DFT results

hafnium zirconate (HfZrO$_4$) (space group P2$_1$/m) (+1% uniaxial strain along [100]) was studied in DFT-PBEsol (remark: doubtful), where its hole mass (harmonic mean over directions) equals 1.201 m_e. Within MACE-MPA-0 (machine-learned potential), Co2GeSi2 (space group I4/mmm) is found to have an elastic constant C44 of 33.77 GPa.